With r2SCAN+D3(BJ), we obtain for monoclinic ZrNbSn2Te4Se4 (Pm, #6) a crystal density of 5.982 g/cc, an average nearest-neighbour interatomic distance of 2.720 angstrom, a lattice parameter along the a axis of 6.995 angstrom, a cell parameter along the b axis of 3.795 angstrom, a cell parameter along the c axis of 13.05 angstrom and a β (conventional cell) of 90.54 deg.

Calculations on trigonal Sc4TiMnNi6 (P-3m1, #164) with GGA-PBEsol yield a crystal density of 6.263 g/cc, an average nearest-neighbour interatomic distance of 2.566 angstrom, a lattice parameter along the a axis of 4.981 angstrom, a cell parameter along the c axis of 7.831 angstrom, an average distance from Mn to its 6 nearest neighbors of 2.450 angstrom and an average distance from Ti to its 6 nearest neighbors of 2.449 angstrom.

With r²SCAN, we obtain for tetragonal Y4InSe2S (I4/mmm, #139) a crystal density of 5.520 g/cc, an average nearest-neighbour interatomic distance of 2.874 angstrom, a lattice parameter along the a axis of 5.845 angstrom, a cell parameter along the c axis of 11.63 angstrom, an average distance from Se to its 6 nearest neighbors of 2.919 angstrom and an average distance from S to its 6 nearest neighbors of 2.886 angstrom.

With HSE06, we obtain for monoclinic Ag2HgSiOTeSe2 (Cm, #8) a crystal density of 6.072 g/cc, an average nearest-neighbour interatomic distance of 2.210 angstrom, a lattice parameter along the a axis of 8.948 angstrom, a cell parameter along the b axis of 8.054 angstrom, a cell parameter along the c axis of 7.017 angstrom and a β (conventional cell) of 126.2 deg.

With GGA-PBEsol, we obtain for orthorhombic Au3Ag2BiIn2 (Fmmm, #69) a crystal density of 13.04 g/cc, an average nearest-neighbour interatomic distance of 2.871 angstrom, a lattice parameter along the a axis of 9.621 angstrom, a cell parameter along the b axis of 9.788 angstrom, a cell parameter along the c axis of 13.47 angstrom and an average distance from Ag to its 12 nearest neighbors of 3.053 angstrom.

Calculations on monoclinic Ba3Zn2SnPb3 (Cm, #8) with GGA-PBEsol yield a crystal density of 7.486 g/cc, an average nearest-neighbour interatomic distance of 2.963 angstrom, a lattice parameter along the a axis of 12.40 angstrom, a cell parameter along the b axis of 4.883 angstrom, a cell parameter along the c axis of 9.497 angstrom and a β (conventional cell) of 98.22 deg.

Calculations on orthorhombic HfTa2Co4Ge2Si2 (Immm, #71) with r²SCAN yield a crystal density of 10.98 g/cc, an average nearest-neighbour interatomic distance of 2.409 angstrom, a lattice parameter along the a axis of 3.706 angstrom, a cell parameter along the b axis of 6.426 angstrom, a cell parameter along the c axis of 12.42 angstrom and an average distance from Ta to its 6 nearest neighbors of 2.697 angstrom.

Calculations on orthorhombic Zr2CoNi3Ge3 (Amm2, #38) with r²SCAN yield a crystal density of 8.280 g/cc, an average nearest-neighbour interatomic distance of 2.469 angstrom, a lattice parameter along the a axis of 3.928 angstrom, a cell parameter along the b axis of 9.991 angstrom, a cell parameter along the c axis of 6.493 angstrom and an average distance from Ni to its 10 nearest neighbors of 2.627 angstrom.

Calculations on monoclinic In10N2As5PSb2 (Pm, #6) with GGA-PBEsol yield a crystal density of 5.753 g/cc, an average nearest-neighbour interatomic distance of 2.499 angstrom, a lattice parameter along the a axis of 7.264 angstrom, a cell parameter along the b axis of 4.174 angstrom, a cell parameter along the c axis of 17.55 angstrom and a β (conventional cell) of 97.99 deg.

With r²SCAN, we obtain for tetragonal Ni2PdCd4 (I4/mmm, #139) a crystal density of 9.791 g/cc, an average nearest-neighbour interatomic distance of 2.707 angstrom, a lattice parameter along the a axis of 3.017 angstrom, a cell parameter along the c axis of 25.10 angstrom, an average distance from Pd to its 12 nearest neighbors of 2.888 angstrom and an average distance from Ni to its 12 nearest neighbors of 2.799 angstrom.

Calculations on orthorhombic Ta5Pt (Cmmm, #65) with r²SCAN yield a crystal density of 17.46 g/cc, an average nearest-neighbour interatomic distance of 2.797 angstrom, a lattice parameter along the a axis of 4.622 angstrom, a cell parameter along the b axis of 13.52 angstrom, a cell parameter along the c axis of 3.348 angstrom and an average distance from Ta to its 8 nearest neighbors of 2.830 angstrom.

With GGA-PBEsol, we obtain for orthorhombic LaGd5PtMg2 (Amm2, #38) a crystal density of 7.655 g/cc, an average nearest-neighbour interatomic distance of 3.111 angstrom, a lattice parameter along the a axis of 3.647 angstrom, a cell parameter along the b axis of 15.62 angstrom, a cell parameter along the c axis of 8.901 angstrom and an average distance from La to its 2 nearest neighbors of 2.975 angstrom.

With GGA-PBEsol, we obtain for monoclinic CaSb2O4 (C2/m, #12) a crystal density of 5.139 g/cc, an average nearest-neighbour interatomic distance of 2.087 angstrom, a lattice parameter along the a axis of 11.00 angstrom, a cell parameter along the b axis of 3.479 angstrom, a β (conventional cell) of 113.4 deg and an average distance from Sb to its 3 nearest neighbors of 2.082 angstrom.

With HSE06, we obtain for monoclinic Zn2Ge2P3Sb (C2, #5) a crystal density of 4.627 g/cc, an average nearest-neighbour interatomic distance of 2.384 angstrom, a lattice parameter along the a axis of 12.37 angstrom, a cell parameter along the b axis of 5.619 angstrom, a cell parameter along the c axis of 5.663 angstrom and a β (conventional cell) of 116.5 deg.

Calculations on tetragonal KRbLi2Te2 (P4mm, #99) with HSE06 yield a crystal density of 3.480 g/cc, an average nearest-neighbour interatomic distance of 3.104 angstrom, an average distance from Rb to its 14 nearest neighbors of 3.879 angstrom and an average distance from K to its 14 nearest neighbors of 3.848 angstrom.

Calculations on monoclinic As2Sb2TeSe2 (Pm, #6) with rVV10 yield a crystal density of 5.733 g/cc, an average nearest-neighbour interatomic distance of 2.818 angstrom, a lattice parameter along the a axis of 7.070 angstrom, a cell parameter along the b axis of 4.111 angstrom, a cell parameter along the c axis of 13.76 angstrom and a β (conventional cell) of 100.4 deg.

With r²SCAN, we obtain for cubic Ac3La (Pm-3m, #221) a crystal density of 7.790 g/cc, an average nearest-neighbour interatomic distance of 3.954 angstrom, an average distance from Ac to its 12 nearest neighbors of 3.954 angstrom and an average distance from La to its 12 nearest neighbors of 3.954 angstrom.

With r²SCAN, we obtain for tetragonal Ti5CuNi2 (I4/mmm, #139) a crystal density of 6.113 g/cc, an average nearest-neighbour interatomic distance of 2.647 angstrom, a lattice parameter along the a axis of 6.087 angstrom, a cell parameter along the c axis of 6.162 angstrom, an average distance from Ni to its 8 nearest neighbors of 2.647 angstrom and an average distance from Cu to its 8 nearest neighbors of 2.647 angstrom.

Calculations on cubic Sc8MgZn3Ga4 (Pm-3m, #221) with r²SCAN yield a crystal density of 4.710 g/cc, an average nearest-neighbour interatomic distance of 2.881 angstrom, a lattice parameter along the a axis of 6.716 angstrom, an average distance from Zn to its 8 nearest neighbors of 2.890 angstrom and an average distance from Mg to its 8 nearest neighbors of 2.962 angstrom.

With r²SCAN, we obtain for triclinic Mg2TiO4 (magnesium orthotitanate) (P-1, #2) a crystal density of 3.287 g/cc, an average nearest-neighbour interatomic distance of 1.941 angstrom and an average distance from Ti to its 6 nearest neighbors of 1.994 angstrom. As measured, Mg2TiO4 (Fd-3m) has a density of 3.53 g/cm³ (298 K).

Calculations on LiAgMn2TiSe6 (P312) with r²SCAN yield a crystal density of 5.448 g/cc, an average nearest-neighbour interatomic distance of 2.605 angstrom, a lattice parameter along the a axis of 6.411 angstrom, a cell parameter along the c axis of 6.392 angstrom, an average distance from Ag to its 6 nearest neighbors of 2.814 angstrom and an average distance from Li to its 6 nearest neighbors of 2.718 angstrom.

With GGA-PBEsol, we obtain for monoclinic In6AlGa3P10 (Pm, #6) a crystal density of 4.408 g/cc, an average nearest-neighbour interatomic distance of 2.428 angstrom, a lattice parameter along the a axis of 6.978 angstrom, a cell parameter along the b axis of 4.042 angstrom, a cell parameter along the c axis of 16.65 angstrom and a β (conventional cell) of 97.94 deg.

Calculations on monoclinic Zr3TiMoC4 (Cm, #8) with r²SCAN yield a crystal density of 6.531 g/cc, an average nearest-neighbour interatomic distance of 2.156 angstrom, a lattice parameter along the a axis of 10.02 angstrom, a cell parameter along the b axis of 4.674 angstrom, a cell parameter along the c axis of 7.070 angstrom and a β (conventional cell) of 134.4 deg.

Calculations on Ag3Pt4 (I4/mmm) with r²SCAN yield a crystal density of 16.31 g/cc, an average nearest-neighbour interatomic distance of 2.791 angstrom and an average distance from Pt to its 8 nearest neighbors of 2.786 angstrom.